According to HSE06+D3, a sheet of Sn2SSe3 [Cm] (2 layers) (remark: doubtful) has an E_vac − E_VBM of 6.51 eV.
According to GGA-PBEsol, the (001) face of Sr2SiF8 [C2/m, no. 12] (8.7 Å thick film) has an E_vac − E_VBM of 6.37 eV.
According to GGA-PBEsol, a Bi atom occupying a Se lattice site in a sheet of MgPSe3 (1 out of 24) (remark: doubtful) has an E_vac − E_VBM of 5.22 eV.
According to HSE06 hybrid DFT, the (001) face of NiVO4 [C2/m, no. 12] (12.0 Å thick film) has an E_vac − E_VBM of 7.83 eV.
At the HSE12s level, a Sb atom occupying a Hf lattice site in a sheet of HfZr2S6 (1 out of 4) shows an E_vac − E_VBM of 6.47 eV.
At the GGA-PBEsol level, the (11-20) face of InCdTiCl6 [P312, no. 149] (13.2 Å thick film) shows an E_vac − E_VBM of 4.72 eV.
According to r²SCAN+D3(BJ)-ATM, the (100) face of FrLiZnPo2 [I-4m2, no. 119] (4.6 Å thick film) has an E_vac − E_VBM of 4.64 eV.
According to GGA-PBEsol, the (11-20) face of Hf2CN4 [P-3m1, no. 164] (8.8 Å thick film) has an E_vac − E_VBM of 4.99 eV.
According to PBEsol+D3, the (100) surface of InAlSb2 [P-4m2] (6.7 Å film) has an E_vac − E_VBM of 4.62 eV.
At the HSE06 hybrid DFT level, the (001) surface of LaSe2 [P21/c] (4.2 Å film) shows an E_vac − E_VBM of 6.46 eV.
According to mBEEF, a two-dimensional (2D) nanosheet of ordered PtSe1.4Te0.6 [Cm, no. 8] (1 monolayer) (remark: doubtful) has an E_vac − E_VBM of 5.78 eV.
At the MS0 level, the (100) surface of Ag3AsS4 [Pmn21] (3.9 Å film) shows an E_vac − E_VBM of 5.71 eV.
At the DFT-LDA level, the (001) face of KHg2AlS4 [I222, no. 23] (12.7 Å thick film) shows an E_vac − E_VBM of 6.21 eV.
According to GGA-PBEsol, a two-dimensional (2D) nanosheet of ordered PtS0.75Se1.25 (remark: doubtful) has an E_vac − E_VBM of 5.63 eV.
At the HSE06 hybrid DFT level, the (010) face of Al5P2As2Sb [Cm, no. 8] (8.0 Å thick film) shows an E_vac − E_VBM of 5.82 eV.
At the WC level, the (001) face of Na4SnSe4 [P-421c, no. 114] (14.5 Å thick film) shows an E_vac − E_VBM of 5.67 eV.
According to GGA-PBEsol, the (0001) face of CaHfO3 [R-3, no. 148] (10.1 Å thick film) has an E_vac − E_VBM of 4.25 eV.
At the r2SCAN meta-GGA level, the (10-10) face of Cs2SnCl6 [P-3m1, no. 164] (6.2 Å thick film) shows an E_vac − E_VBM of 6.51 eV.
According to HSE06 hybrid DFT, a two-dimensional (2D) nanosheet of Pt3TeS5 (remark: doubtful) has an E_vac − E_VBM of 5.81 eV.
At the HSE03 level, the (11-20) face of hexagonal Gd2O2S [P-3m1, no. 164] (7.6 Å thick film) shows an E_vac − E_VBM of 4.86 eV.
According to HSE06 hybrid DFT, a two-dimensional (2D) nanosheet of WMoS3Se (remark: doubtful) has an E_vac − E_VBM of 6.29 eV.
At the GGA-PBEsol level, the (100) face of In5PAs2Sb2 [Imm2, no. 44] (4.4 Å thick film) shows an E_vac − E_VBM of 5.03 eV.
At the HSE06 hybrid DFT level, the (100) surface of BeCdSe2 [Pna21] (16.8 Å film) shows an E_vac − E_VBM of 6.38 eV.
At the HSEsol level, a sheet of SiTe [C2] (2 layers) (remark: doubtful: this k-mesh is coarse for a metal) shows an E_vac − E_VBM of 4.51 eV.